Calculated properties

compound	symmetry	method	slope of ln(magnetic moment) vs. ln(volume)	bulk modulus of elasticity [GPa]
Ti$_{5}$Mn$_{4}$Pd	#123	r2SCAN	5.36	127